{"compound": "Ru(0001) + 1.3 Cl/nm² (adsorbed on the bare surface)", "system": "0.76 nm² cell", "method": "r²SCAN+rVV10", "pre-modification mean Bader charge of surface Ru that becomes bonded to 1 added Cl [e]": -0.06, "avg. Bader partial charge, surface Ru carrying 1 added Cl, after modification [e]": 0.08, "initial mean bond distance to back-bonded Ru neighbors, intact bonds, for surface Ru that takes up 1 added Cl [Å]": 2.656, "final mean length of surviving Ru–Ru back bonds at surface Ru coordinated by 1 added Cl [Å]": 2.673}
{"compound": "Al(110) + 13.3 I/nm² (adsorbed on the bare surface)", "system": "0.90 nm² cell", "method": "r²SCAN+rVV10", "remark": "a rebuilt layer, which a real surface needn't reach", "mean Bader charge of lifted surface Al bonded to 3 I from the added atoms, before modification [e]": -0.07, "average Bader atomic charge after the modification, for lifted surface Al bonded to 3 of the added I [e]": 1.02, "average length of the intact Al–Al back bonds before surface modification, for a lifted surface Al that binds 3 added I [Å]": 2.822, "bond length d_avg after modification (unbroken backbonds to Al neighbors, lifted surface Al coordinated to 3 added I) [Å]": 2.644}
{"compound": "fluorinated m-ZrO2(001), 7.5 bridging F nm⁻², after an uptake of 0.9 HF nm⁻²", "system": "1.07 nm² cell", "method": "r²SCAN+rVV10", "pre-modification mean Bader charge of surface Zr that becomes bonded to 1 added F [e]": 2.69, "avg. Bader partial charge, surface Zr carrying 1 added F, after modification [e]": 2.77, "average length of intact back bonds to F and O before modification, for surface Zr that bonds to 1 added F [Å]": 2.087, "modified-surface average length of uncleaved back bonds to fluorine and oxygen, for surface zirconium bound to 1 of the introduced fluorine atoms [Å]": 2.166}
{"compound": "α-quartz SiO2(0001) slab with 2.8 HCl adsorbed per nm² of its initially bare, Si–O–Si-bridged face", "system": "1.44 nm² cell", "method": "r²SCAN+rVV10", "remark": "a rebuilt layer, which a real surface needn't reach", "pre-modification mean Bader charge of surface Si that becomes bonded to 1 added Cl [e]": 3.35, "avg. Bader partial charge, surface Si carrying 1 added Cl, after modification [e]": 3.30, "mean interatomic distance, prior to modification, along the Si–O back bonds that stay intact, for surface Si binding 1 added Cl [Å]": 1.607, "final mean length of surviving Si–O back bonds at surface Si coordinated by 1 added Cl [Å]": 1.610}
{"compound": "HCl-adsorbed a-Al2O3 (9.9 HCl/nm², initially bare surface)", "system": "1.11 nm² cell", "method": "r²SCAN+rVV10", "remark": "a rebuilt layer, which a real surface needn't reach; one patch of a glass that a learned potential made", "pre-modification mean Bader charge of surface O that becomes bonded to 1 added H [e]": -1.71, "avg. Bader partial charge, surface O carrying 1 added H, after modification [e]": -1.51, "mean interatomic distance, prior to modification, along the O–Al back bonds that stay intact, for surface O binding 1 added H [Å]": 1.788, "final mean length of surviving O–Al back bonds at surface O coordinated by 1 added H [Å]": 1.820}
{"compound": "GaN(0001) with 75% of the surface Ga atoms terminated by OH and 25% by H2O, after adsorption of 1.0 HCl/nm²", "system": "1.05 nm² cell", "method": "r²SCAN+rVV10", "remark": "the polar slab has an unscreened field; the starting surface has a lower form", "pre-modification mean Bader charge of surface Ga that becomes bonded to 1 added Cl [e]": 1.74, "avg. Bader partial charge, surface Ga carrying 1 added Cl, after modification [e]": 1.66, "mean interatomic distance, prior to modification, along the Ga–N back bonds that stay intact, for surface Ga binding 1 added Cl [Å]": 1.945, "final mean length of surviving Ga–N back bonds at surface Ga coordinated by 1 added Cl [Å]": 1.940}
{"compound": "Cl-adsorbed GaAs(110) (θ = 8.9 Cl/nm², initially adsorbate-free surface)", "system": "1.35 nm² cell", "method": "r²SCAN+rVV10", "remark": "a rebuilt layer, which a real surface needn't reach", "pre-modification mean Bader charge of surface Ga that becomes bonded to 1 added Cl [e]": 0.72, "avg. Bader partial charge, surface Ga carrying 1 added Cl, after modification [e]": 0.86, "mean interatomic distance, prior to modification, along the Ga–As back bonds that stay intact, for surface Ga binding 1 added Cl [Å]": 2.454, "final mean length of surviving Ga–As back bonds at surface Ga coordinated by 1 added Cl [Å]": 2.437}
{"compound": "initially clean rutile SnO2(110) with 4.7 adsorbed HCl molecules per nm²", "system": "1.29 nm² cell", "method": "r²SCAN+rVV10", "remark": "sensitive to the slab's thickness", "pre-modification mean Bader charge of surface O that becomes bonded to 1 added H [e]": -1.22, "avg. Bader partial charge, surface O carrying 1 added H, after modification [e]": -1.26, "mean interatomic distance, prior to modification, along the O–Sn back bonds that stay intact, for surface O binding 1 added H [Å]": 1.978, "final mean length of surviving O–Sn back bonds at surface O coordinated by 1 added H [Å]": 2.101}
{"compound": "initially bare Ge(100), with buckled dimers (p(2×2)), after adsorbing 9.4 Br per nm²", "system": "1.28 nm² cell", "method": "r²SCAN+rVV10", "remark": "a rebuilt layer, which a real surface needn't reach", "mean Bader charge of lifted surface Ge bonded to 3 Br from the added atoms, before modification [e]": 0.10, "average Bader atomic charge after the modification, for lifted surface Ge bonded to 3 of the added Br [e]": 1.17}
{"compound": "surface obtained by adsorbing 7.8 HCl per nm² on the bare (101) face of anatase TiO2", "system": "1.16 nm² cell", "method": "r²SCAN+rVV10", "pre-modification mean Bader charge of surface O that becomes bonded to 1 added H [e]": -1.04, "avg. Bader partial charge, surface O carrying 1 added H, after modification [e]": -1.24, "mean interatomic distance, prior to modification, along the O–Ti back bonds that stay intact, for surface O binding 1 added H [Å]": 1.829, "final mean length of surviving O–Ti back bonds at surface O coordinated by 1 added H [Å]": 1.981}
{"compound": "initially bare α-MoO3(010), after replacing 5.4 O per nm² by 2 F each", "system": "1.29 nm² cell", "method": "r²SCAN+rVV10", "remark": "a rebuilt layer, which a real surface needn't reach; the slab may be too thin", "mean Bader charge of lifted surface Mo bonded to 3 F from the added atoms, before modification [e]": 2.80, "average Bader atomic charge after the modification, for lifted surface Mo bonded to 3 of the added F [e]": 2.86, "average length of the intact Mo–O back bonds before surface modification (lifted surface Mo bonded to 3 added F) [Å]": 1.965, "average post-modification Mo–O bond distance over the unbroken backbonds of lifted surface Mo coordinated to 3 added F [Å]": 1.976}
{"compound": "OH-terminated a-HfO2 (6.7 OH/nm² before exposure) after taking up 6.7 HCl/nm²", "system": "1.20 nm² cell", "method": "r²SCAN+rVV10", "remark": "a rebuilt layer, which a real surface needn't reach; one patch of a glass that a learned potential made", "pre-modification mean Bader charge of surface O that becomes bonded to 1 added H [e]": -1.31, "avg. Bader partial charge, surface O carrying 1 added H, after modification [e]": -1.29, "mean interatomic distance, prior to modification, along the O–Hf back bonds that stay intact, for surface O binding 1 added H [Å]": 2.186, "final mean length of surviving O–Hf back bonds at surface O coordinated by 1 added H [Å]": 2.381}
{"compound": "initially bare Si0.5Ge0.5(100), with buckled dimers (p(2×2)), after adsorbing 6.5 HCl per nm²", "system": "1.23 nm² cell", "method": "r²SCAN+rVV10", "remark": "a rebuilt layer, which a real surface needn't reach; one random arrangement of the alloy", "pre-modification mean Bader charge of surface Si that becomes bonded to 1 added H [e]": 0.10, "avg. Bader partial charge, surface Si carrying 1 added H, after modification [e]": 0.87, "average intact back-bond distance to Ge and Si prior to modification, for surface Si subsequently coordinated by 1 added H [Å]": 2.386, "average bond length d_avg of unbroken back bonds to Ge and Si (modified surface, surface Si bonded to 1 added H) [Å]": 2.374}
{"compound": "a rearranged form of bare β-Ga2O3(010), after replacing 2.9 O per nm² by 2 Cl each", "system": "1.37 nm² cell", "method": "r²SCAN+rVV10", "remark": "a rebuilt layer, which a real surface needn't reach", "pre-modification mean Bader charge of surface Ga that becomes bonded to 1 added Cl [e]": 1.94, "avg. Bader partial charge, surface Ga carrying 1 added Cl, after modification [e]": 1.93, "mean interatomic distance, prior to modification, along the Ga–O back bonds that stay intact, for surface Ga binding 1 added Cl [Å]": 1.938, "final mean length of surviving Ga–O back bonds at surface Ga coordinated by 1 added Cl [Å]": 1.925}
{"compound": "structurally rearranged OH-functionalized amorphous InGaZnO4 that has adsorbed 3.4 HCl molecules per square nanometer", "system": "1.16 nm² cell", "method": "r²SCAN+rVV10", "remark": "a rebuilt layer, which a real surface needn't reach; one patch of a glass that a learned potential made", "pre-modification mean Bader charge of surface Ga that becomes bonded to 1 added Cl [e]": 1.92, "avg. Bader partial charge, surface Ga carrying 1 added Cl, after modification [e]": 1.94, "mean interatomic distance, prior to modification, along the Ga–O back bonds that stay intact, for surface Ga binding 1 added Cl [Å]": 1.864, "final mean length of surviving Ga–O back bonds at surface Ga coordinated by 1 added Cl [Å]": 1.908}
{"compound": "initially bare AlN(10-10), after replacing 4.3 N per nm² by 3 Cl each", "system": "0.93 nm² cell", "method": "r²SCAN+rVV10", "remark": "a rebuilt layer, which a real surface needn't reach", "pre-modification mean Bader charge of surface Al that becomes bonded to 1 added Cl [e]": 2.48, "avg. Bader partial charge, surface Al carrying 1 added Cl, after modification [e]": 2.49, "mean interatomic distance, prior to modification, along the Al–N back bonds that stay intact, for surface Al binding 1 added Cl [Å]": 1.868, "final mean length of surviving Al–N back bonds at surface Al coordinated by 1 added Cl [Å]": 1.862}